First-principles data

O-doped Σ13 (314̄0)[0001] symmetric tilt grain boundary in hcp Ru, solute coverage of one atom per 0.83 nm²
functional: PBEsol
remark: only its sign in r2SCAN was checked against measurements
solute-induced change in the work of separation per solute atom in the Rice-Wang model, solute staying where cleavage leaves it (negative = embrittling): -2.21 eV

Se at the fcc Cu Σ5 (210)[001] symmetric tilt GB, solute coverage of one atom per 0.86 nm²
functional: r²SCAN
remark: only its sign was checked against measurements
Rice-Wang strengthening energy per solute atom (positive = strengthening, negative = embrittling), solute in its most stable site on either fracture surface: -1.94 eV
W_sep(segregated) − W_sep(clean), solute at the lowest-energy site on either fracture surface: -0.36 J/m^2

H in an interstitial site of the (112) symmetric tilt grain boundary about [11̄0] in C11b MoSi₂, solute coverage of one atom per 0.82 nm²
functional: PBEsol
remark: not checked against measurements
solute-induced change in the work of separation per solute atom in the Rice-Wang model, solute staying where cleavage leaves it (negative = embrittling): -0.36 eV

P substituting for Al at the Σ5 (210)[001] symmetric tilt grain boundary in L1_2-Al₃Sc, solute coverage of one atom per 1.12 nm²
functional: PBEsol
remark: not checked against measurements
Rice-Wang strengthening energy per solute atom (positive = strengthening, negative = embrittling), solute in its most stable site on either fracture surface: -0.67 eV

nitrogen at the coincidence-lattice interface of molybdenum (110) with the titanium-terminated (111) face of TiN, solute coverage 1 atom per 0.98 nm², 14:13 coincidence cell, 0.8° rotation, TiN strained 0.2% and -2.7%
functional: PBEsol
remark: the same calculation in r2SCAN missed its lab check; an idealized interface, with no sites tried inside the TiN
Rice-Wang change in cleavage work per impurity atom (negative when embrittling), impurity left on the TiN side of the cleaved interface: -0.30 eV

Mg at the coincidence interface of Cu(111) with Ta-terminated WC-type TaN(0001), one solute atom per 0.66 nm², matched at 4:3 surface cells, rotated by 30°, TaN strained by -0.6% and -0.6%
functional: r²SCAN
remark: this method missed its lab check; an idealized interface, with no sites tried inside the TaN; the host has moments that may be an artifact; the conductor would break within itself first
Rice-Wang change in cleavage work per impurity atom (negative when embrittling), impurity left on the TaN side of the cleaved interface: -0.70 eV
change in Griffith work of interfacial separation due to the solute, per unit area, solute on the TaN free surface after cleavage: -0.17 J/m^2

Si at the Σ5 (001) twist grain boundary in fcc Rh, one solute atom per 0.72 nm²
functional: r²SCAN
remark: only its sign was checked against measurements
Rice-Wang strengthening energy per solute atom (positive = strengthening, negative = embrittling), solute in its most stable site on either fracture surface: -0.19 eV
W_sep(segregated) − W_sep(clean), solute at the lowest-energy site on either fracture surface: -0.04 J/m^2

Si at the coincidence interface of Mo(110) with β-Si3N4(0001), one solute atom per 1.05 nm², matched at 15:2 surface cells, rotated by 19.5°, Si3N4 strained by 3.6% and 1.5%
functional: PBEsol
remark: the same calculation in r2SCAN missed its lab check; an idealized interface, with no sites tried inside the Si3N4; the fracture surfaces are metastable
solute-induced change in the work of separation per solute atom in the Rice-Wang model, solute on the Mo side after fracture (negative = embrittling): -0.59 eV

substitutional Ta on the Ru site at the Σ3 (112)[11̄0] symmetric tilt grain boundary of CsCl-type RuAl, solute coverage of one atom per 0.87 nm²
functional: RPBE
remark: not checked against measurements
Rice-Wang strengthening energy per solute atom (positive = strengthening, negative = embrittling), solute in its most stable site on either fracture surface: -0.98 eV

interfacial N in the coincidence cell of Cu(111) on Ta-terminated trigonal Ta₂N(0001), solute coverage 1 atom per 0.72 nm², 13:9 coincidence cell, 13.9° rotation, Ta₂N strained -1.2% and -1.2%
functional: r²SCAN
remark: this method missed its lab check; an idealized interface, with no sites tried inside the Ta2N; the conductor would break within itself first
solute-induced change in the work of separation per solute atom in the Rice-Wang model, solute on the Cu side after fracture (negative = embrittling): 1.95 eV
change in work of separation per unit area (solute on the Cu fracture surface): 0.43 J/m^2

Al at the Σ5 (310)[001] symmetric tilt grain boundary in fcc Ir, one solute atom per 0.94 nm²
functional: RPBE
remark: only its sign in r2SCAN was checked against measurements
solute-induced change in the work of separation per solute atom in the Rice-Wang model, solute staying where cleavage leaves it (negative = embrittling): 0.16 eV

chlorine at the coincidence-lattice interface of molybdenum (110) with the tantalum-terminated (0001) face of WC-type TaN, solute coverage 1 atom per 1.05 nm², 15:14 coincidence cell, 0.4° rotation, TaN strained 1.4% and -0.7%
functional: PBEsol
remark: the same calculation in r2SCAN missed its lab check; an idealized interface, with no sites tried inside the TaN
Rice-Wang change in cleavage work per impurity atom (negative when embrittling), impurity left on the TaN side of the cleaved interface: -6.02 eV

Ru-doped Σ5 (310)[001] symmetric tilt grain boundary of bcc Mo, solute coverage of one atom per 0.78 nm²
functional: PBEsol
remark: only its sign in r2SCAN was checked against measurements
solute-induced change in the work of separation per solute atom in the Rice-Wang model, solute staying where cleavage leaves it (negative = embrittling): -0.17 eV

B substituting for Si at the coincidence interface of Si-terminated NiSi2(111) with Ti-terminated TiN(111), solute coverage 1 atom per 0.88 nm², 7:12 coincidence cell, 10.9° rotation, TiN strained -2.8% and -2.8%
functional: PBEsol
remark: the same calculation in r2SCAN missed its lab check; an idealized interface, with no sites tried inside the TiN; the conductor would break within itself first
Rice-Wang change in cleavage work per impurity atom (negative when embrittling), impurity left on the TiN side of the cleaved interface: 0.88 eV

fluorine incorporated interstitially at the coincidence phase boundary between (111)-oriented Al₃Sc and Ti-terminated, (111)-oriented TiN, solute coverage 1 atom per 0.87 nm², 1:4 coincidence cell, 0° rotation, TiN strained -3.4% and -3.4%
functional: RPBE
remark: the same calculation in r2SCAN missed its lab check; an idealized interface, with no sites tried inside the TiN; the conductor would break within itself first
Rice-Wang change in cleavage work per impurity atom (negative when embrittling), impurity left on the TiN side of the cleaved interface: -2.79 eV

P occupying an Al site at the coincidence-site-lattice Σ9 (221)[11̄0] symmetric tilt boundary in CsCl-type NiAl, solute coverage of one atom per 0.74 nm²
functional: PBEsol
remark: not checked against measurements; the cut leaves faces that lie above the crystal's plain ones
Rice-Wang strengthening energy per solute atom (positive = strengthening, negative = embrittling), solute in its most stable site on either fracture surface: -1.05 eV

substitutional P on Ni sites at the NiAl(110)/3C-SiC(111) interface (Si-terminated SiC), solute coverage 1 atom per 1.16 nm², 10:14 coincidence cell, 10.9° rotation, SiC strained 1.4% and -0.6%
functional: r²SCAN
remark: this method missed its lab check; an idealized interface, with no sites tried inside the SiC; includes a transfer of charge that parted faces wouldn't have
Rice-Wang change in cleavage work per impurity atom (negative when embrittling), impurity left on the SiC side of the cleaved interface: -1.72 eV
change in Griffith work of interfacial separation due to the solute, per unit area, solute on the SiC free surface after cleavage: -0.24 J/m^2

Si substituting for Ni at the coincidence interface of NiAl(110) with Ru(0001), one solute atom per 0.93 nm², matched at 8:15 surface cells, rotated by 30°, Ru strained by -0.2% and -2.2%
functional: PBEsol
remark: the same calculation in r2SCAN missed its lab check; an idealized interface, with no sites tried inside the Ru; the conductor would break within itself first
solute-induced change in the work of separation per solute atom in the Rice-Wang model, solute on the Ru side after fracture (negative = embrittling): 0.15 eV

S at the fcc Ag Σ5 (310)[001] symmetric tilt GB, solute coverage of one atom per 1.07 nm²
functional: r²SCAN
remark: only its sign was checked against measurements
Rice-Wang strengthening energy per solute atom (positive = strengthening, negative = embrittling), solute in its most stable site on either fracture surface: -0.88 eV
W_sep(segregated) − W_sep(clean), solute at the lowest-energy site on either fracture surface: -0.13 J/m^2

N at the coincidence interface of Mo(110) with N-terminated wurtzite AlN(000-1), solute coverage 1 atom per 0.84 nm², 6:5 coincidence cell, 19.5° rotation, AlN strained 1.4% and -0.6%
functional: RPBE
remark: the same calculation in r2SCAN missed its lab check; an idealized interface, with no sites tried inside the AlN; includes a transfer of charge that parted faces wouldn't have
Rice-Wang change in cleavage work per impurity atom (negative when embrittling), impurity left on the AlN side of the cleaved interface: -0.08 eV

B interstitial in the (211) twin boundary of WSi₂ with the C11b structure, solute coverage of one atom per 0.85 nm²
functional: RPBE
remark: not checked against measurements
Rice-Wang strengthening energy per solute atom (positive = strengthening, negative = embrittling), solute in its most stable site on either fracture surface: -0.96 eV

Cl substituting for Si at the coincidence interface of tetragonal MoSi2(110) with Ti(0001), 0.71 nm² of interface per solute atom, supercell with 4:9 surface cells, rotation angle 0.1°, in-plane strains in Ti of 2.8% and 2.5%
functional: r²SCAN
remark: this method missed its lab check; an idealized interface, with no sites tried inside the Ti; a lower structure may exist; a lower, rearranged form isn't counted; the conductor would break within itself first
Rice-Wang change in cleavage work per impurity atom (negative when embrittling), impurity left on the MoSi₂ side of the cleaved interface: -2.88 eV
change in Griffith work of interfacial separation due to the solute, per unit area, solute on the MoSi₂ free surface after cleavage: -0.65 J/m^2

O at the Σ3 (112)[1-10] symmetric tilt grain boundary in bcc W, one solute atom per 0.74 nm²
functional: RPBE
remark: only its sign in r2SCAN was checked against measurements
Rice-Wang strengthening energy per solute atom (positive = strengthening, negative = embrittling), solute in its most stable site on either fracture surface: -3.86 eV

S substituting for Si at the metastable form of the coincidence interface of tetragonal MoSi2(110) with O-terminated α-quartz SiO2(0001), solute coverage 1 atom per 1.59 nm², 9:7 coincidence cell, 19° rotation, SiO₂ strained 4.4% and 4%
functional: PBEsol
remark: the same calculation in r2SCAN missed its lab check; an idealized interface, with no sites tried inside the SiO2; the partner has distorted; the clean interface may be only metastable; the conductor would break within itself first; the fracture surfaces are metastable; the bare oxygen-rich face may have a lower form
Rice-Wang change in cleavage work per impurity atom (negative when embrittling), impurity left on the MoSi₂ side of the cleaved interface: -1.40 eV

Mn segregated to the coincidence interface between Cu(111) and C-terminated 3C-SiC(1̄1̄1̄), solute coverage 1 atom per 0.72 nm², 13:9 coincidence cell, 13.9° rotation, SiC strained -1.4% and -1.4%
functional: PBEsol
remark: the same calculation in r2SCAN missed its lab check; an idealized interface, with no sites tried inside the SiC; includes a transfer of charge that parted faces wouldn't have
Rice-Wang change in cleavage work per impurity atom (negative when embrittling), impurity left on the SiC side of the cleaved interface: -1.04 eV

interstitial C at the coincidence interface of Al3Sc(111) with Si-terminated 3C-SiC(111), one solute atom per 1.16 nm², matched at 4:13 surface cells, rotated by 13.9°, SiC strained by 4.1% and 4.1%
functional: r²SCAN
remark: this method missed its lab check; an idealized interface, with no sites tried inside the SiC; the conductor would break within itself first
Rice-Wang change in cleavage work per impurity atom (negative when embrittling), impurity left on the Al₃Sc side of the cleaved interface: 0.09 eV
change in Griffith work of interfacial separation due to the solute, per unit area, solute on the Al₃Sc free surface after cleavage: 0.01 J/m^2

Cu at the Σ3 symmetric tilt boundary with (111) boundary plane and [11̄0] tilt axis in fcc Al, solute coverage of one atom per 0.83 nm²
functional: PBEsol
remark: only its sign in r2SCAN was checked against measurements
Rice-Wang strengthening energy per solute atom (positive = strengthening, negative = embrittling), solute in its most stable site on either fracture surface: 0.01 eV

Cl substituting for Al at the coincidence interface of Al-terminated θ-CuAl2(001) with TiN(001), solute coverage 1 atom per 0.72 nm², 1:4 coincidence cell, 0° rotation, TiN strained 0.3% and 0.3%
functional: RPBE
remark: the same calculation in r2SCAN missed its lab check; an idealized interface, with no sites tried inside the TiN
Rice-Wang change in cleavage work per impurity atom (negative when embrittling), impurity left on the CuAl₂ side of the cleaved interface: -2.38 eV

gold at the coincidence interface joining Cu(111) to bcc Ta(110), 0.78 nm² of interface per solute atom, supercell with 14:10 surface cells, rotation angle 10.2°, in-plane strains in Ta of 3.1% and -2.7%
functional: RPBE
remark: the same calculation in r2SCAN missed its lab check; an idealized interface, with no sites tried inside the Ta; the conductor would break within itself first
solute-induced change in the work of separation per solute atom in the Rice-Wang model, solute on the Cu side after fracture (negative = embrittling): -0.14 eV

interstitial C at the coincidence interface of tetragonal MoSi2(110) with β-Si3N4(0001), solute coverage 1 atom per 0.53 nm², 3:1 coincidence cell, 29.9° rotation, Si₃N₄ strained 3.1% and 2.8%
functional: PBEsol
remark: the same calculation in r2SCAN missed its lab check; an idealized interface, with no sites tried inside the Si3N4; the fracture surfaces are metastable; includes a transfer of charge that parted faces wouldn't have
Rice-Wang change in cleavage work per impurity atom (negative when embrittling), impurity left on the Si₃N₄ side of the cleaved interface: 1.36 eV

B_i at the (110) twin boundary in MnP-type NiSi, solute coverage of one atom per 0.68 nm²
functional: r²SCAN
remark: not checked against measurements; the fracture surfaces are metastable
Rice-Wang strengthening energy per solute atom (positive = strengthening, negative = embrittling), solute in its most stable site on either fracture surface: -1.62 eV
W_sep(segregated) − W_sep(clean), solute at the lowest-energy site on either fracture surface: -0.38 J/m^2
ΔE_seg,surf vs interstitial site in bulk NiSi, most stable site on either fracture surface, negative if bound: -2.07 eV

interstitial O at the coincidence interface of Si-terminated CoSi2(111) with bcc Ta(110), 1.22 nm² of interface per solute atom, supercell with 5:8 surface cells, rotation angle 24.7°, in-plane strains in Ta of 0.5% and -1.5%
functional: RPBE
remark: the same calculation in r2SCAN missed its lab check; an idealized interface, with no sites tried inside the Ta; the conductor would break within itself first
solute-induced change in the work of separation per solute atom in the Rice-Wang model, solute on the Ta side after fracture (negative = embrittling): -1.60 eV